First-principles data

Q: What does r²SCAN+D3(BJ) give for AlB3P4 (space group C2/m)?
A: The energy of formation is -0.03 eV/atom.

Q: What does r²SCAN give for TiMo (space group Pm-3m)?
A: The energy of formation is -0.01 eV/atom.